monoclinic Cs₂HfTe₃ (C2/c, #15), spin polarisation off / DFT-PBE / formation energy -1.04 eV per atom
tetragonal Cs₂HBr (P4/mmm, #123) / r2SCAN+rVV10 / formation energy -1.15 eV per atom
orthorhombic CsVTeO₆ (Ima2, #46) / DFT-r2SCAN / formation energy -1.89 eV per atom
MgGeO3 (R3c) / DFT-r2SCAN / formation energy -2.27 eV per atom; vs expt.: MgGeO3 (phase not stated): formation enthalpy -1208.3 kJ/mol (298 K)
CsScF4 (P4/mmm) / DFT-r2SCAN / formation energy -3.89 eV per atom
monoclinic Li₃Fe₃Te₂O₁₂ (P2, #3) / DFT-r2SCAN / formation energy -1.60 eV per atom
tetragonal RbBa₂Ta₃O₁₀ (P4/mmm, #123) / DFT-r2SCAN / formation energy -3.16 eV per atom
monoclinic silver vanadium trioxide (C2/c, #15) / DFT-r2SCAN / formation energy -1.79 eV per atom